tetragonal thallium monosulfide (100) [I4/mcm, #140] (7.7 Å slab) was studied in PBEsol, where its ionization potential equals 5.73 eV. The (010) face of IrF4 (iridium tetrafluoride) [Fdd2, #43] (9.5 Å slab) was studied in HSE06, where its ionization potential equals 7.54 eV.